| Crystal | Symmetry | Method | Optical dielectric constant calculated with r2SCAN | expt. |
|---|---|---|---|---|
| Y12O12(CN2)4TeSe | P2/m, No. 10 | DFT-r2SCAN | 4.33 | - |
| GeSeS | C2/c, No. 15 | DFT-r2SCAN | 5.47 | - |
| Rb2CaZn2Si2H10 | P-1, No. 2 | DFT-r2SCAN | 3.40 | - |
| chalcopyrite BeCN2 | I-42d, No. 122 | DFT-r2SCAN | 4.60 | - |
| Li2MgSe2 | P4_2/nmc, No. 137 | DFT-r2SCAN | 4.19 | - |
| Hf3MoTe3O2F16 | C2, No. 5 | DFT-r2SCAN | 3.16 | - |
| GeSiSe3 | C2/m, No. 12 | DFT-r2SCAN | 7.20 | - |
| Sr3MgCdAs2Se2 | R3m, No. 160 | DFT-r2SCAN | 6.65 | - |
| CuSi2N3 | Cc, No. 9 | DFT-r2SCAN | 5.70 | - |
| C-type Y2O3 | - | DFT-r2SCAN | 3.75 | electronic permittivity = 3.7 (from n squared) |
| HgBeS2 | I-42d | DFT-r2SCAN | 6.67 | - |
| Mg3ZnIn8S16 | P2/m, No. 10 | DFT-r2SCAN | 6.37 | - |
| KAcO2 | R-3m, No. 166 | DFT-r2SCAN | 3.37 | - |
| BiSe2 | C2/m, No. 12 | DFT-r2SCAN | 14.89 | - |
| CaThGe3O9 | R-3, No. 148 | DFT-r2SCAN | 3.78 | - |
| AgCu2TaTe2S2 | Cmm2, No. 35 | DFT-r2SCAN | 6.58 | - |
| RbGaH3 | P-62m, No. 189 | DFT-r2SCAN | 2.76 | - |
| Ac3AlTe6 | P2_12_12, No. 18 | DFT-r2SCAN | 8.40 | - |
| Mg9PdSi10P20 | I-4, No. 82 | DFT-r2SCAN | 9.19 | - |
| chalcopyrite CuBSe2 | I-42d | DFT-r2SCAN | 8.83 | - |
| Ba2Ge5Si3O18 | P-6, No. 174 | DFT-r2SCAN | 2.95 | - |
| SnGeI4 | P2/m, No. 10 | DFT-r2SCAN | 6.29 | - |
| BiIrSe | P213 | DFT-r2SCAN | 20.94 | - |
| CuZn2AlTe4 | I-42m | DFT-r2SCAN | 8.23 | - |